DFT results

Crystal & Symmetry & System & Theory & Remark & Result & lab value \\
\hline
NaGaGeSeS$_3$ & P1, triclinic & - & DFT-r2SCAN & - & orientationally averaged effective hole mass (harmonic average) 0.845 mₑ; ω$_{max}$(Γ) of the simulation cell 393.7 cm^-1; formation energy referenced to the I$\bar{4}$ phases of NaGaGeS$_4$ and NaGaGeSe$_4$ 0.095 meV atom⁻¹ & - \\
Ca2RuNiGe2 & P-4m2 & - & PET-OMat-S (machine-learned potential) & - & elastic stiffness constant C$_{44}$ 40.54 GPa; Poisson's ratio (Voigt–Reuss–Hill average) 0.239; longitudinal wave velocity of the polycrystalline aggregate 4.605 km/s; transverse sound velocity v$_t$ of the polycrystalline aggregate 2.696 km/s; Debye temperature derived from elastic moduli 328.0 K & - \\
Th$_2$NBiO & P3m1, trigonal & - & DFT-r2SCAN & - & mass per unit volume 10.55 g/cm3; avg. NN distance r$_{NN}$ 2.531 Å; a-axis lattice constant 4.125 Å; c 7.510 Å; average nearest-neighbor distance at the 12-coordinate Bi site 3.519 Å & - \\
BaSrCa$_2$Li & P4/mmm, tetragonal & on the lattice of BaSrCa2Cu & DFT-HSE06 & - & electronic density of states near the Fermi level (within about 0.2 eV) 1.039 states/eV per atom & - \\
α-WSnO$_4$ & - & +0.75% biaxial strain in the (100) plane & r2SCAN+SOC & - & calculated E$_g$^dir 1.520 eV & unstrained WSnO4 (β (cubic), P213): band gap 2.7 eV (direct, approximate) \\
BeZnTe2 & P-4m2 & - & DFT-PBEsol & - & atomic volume 24.8 Å^3/atom & - \\
Li$_2$TlI$_3$ & P$\bar{4}$m2, tetragonal & at 3 GPa & DFT-r2SCAN & without LO-TO splitting & highest phonon wavenumber at q = 0 (without LO–TO splitting) 409 cm^-1 & - \\
TiCo$_5$ & P$\bar{6}$2m, hexagonal & - & EAM (force field) & - & atomic volume 12.1 Å^3/atom & - \\
SiCl3 & R-3 & at 8 GPa & RS-DDH & - & calculated band gap 6.88 eV & - \\
ZnC$_2$N$_2$S$_2$ & C2/m, monoclinic & - & r2SCAN+rVV10 & doubtful & orientationally averaged effective hole mass (harmonic average) 0.995 mₑ & - \\
AlSi2HS & P3m1 & - & rev-vdW-DF2 & - & G$_{VRH}$ 22.83 GPa; isotropic Young's modulus in the Voigt–Reuss–Hill (VRH) scheme 55.38 GPa; elastic stiffness constant C$_{11}$ 123.3 GPa; elastic stiffness constant C$_{12}$ 31.72 GPa; elastic stiffness constant C$_{13}$ 10.99 GPa & - \\
Ba$_4$AsCl$_5$ & Immm, orthorhombic & - & r2SCAN+D3(BJ)-ATM & without LO-TO splitting & highest phonon wavenumber at q = 0 (without LO–TO splitting) 191 cm^-1 & - \\